Calculated properties

Task: estimate the transition-state theory on r²SCAN+rVV10 result for one HCl molecule in SiO$_2$ (amorphous) (at one cell's bottleneck, in a ring of 8 Si and 8 O atoms, centred 2.03 Å from the nearest atom of the undisturbed glass, closest contact H to O 1.91 Å) (remark: not checked against measurements; a learned potential made the glass; may hold only below about 10^5 Pa; uncertain by an order of magnitude or more; a real film may be far more permeable).
Answer: log10 P at 25 °C for that cell (dilute-gas permeability P in mol/(m·s·Pa)) -36.7